- BaSnIr2O6 in R-3, temperature: 300: DFT-HSE06 lattice thermal conductivity along c at 300 K by the Boltzmann equation in HSE06 4.25 W/(m K)
- Ba₅Sn₆O₁₅ in P3̄m1, no. 164: an independent-particle absorption spectrum (r2SCAN+rVV10, shifted to HSE06's gap) computed height of the onset of absorption above the band gap 0.06 eV, birefringence at 589 nm 0.025, refractive index at 589 nm 2.16
- Be7GeN6 in C222, (311) surface: DFT-r2SCAN (remark: may be polar) surface energy 2.0 J/m²
- MnRhSn (0001) in P6₃/mmc, no. 194: DFT-r2SCAN surface energy 1.1 J/m²
- MoRuGe (111) in F4̄3m, no. 216: r2SCAN+rVV10 surface energy 2.5 J/m²
- CdTe₃ in C2/c, no. 15: r2SCAN+rVV10 energy above competing phases 70 meV/atom
- RbHg₂GaO₄ in P4₂/n, no. 86: r2SCANh computed least direct gap 3.28 eV, density 5.62 g/cm³, energy above competing phases 167 meV/atom
- NaTl₂BiF₆ in P2₁/c, no. 14: DFT-r2SCAN density 7.01 g/cm³, energy above competing phases 33 meV/atom, cohesive energy 3.66 eV/atom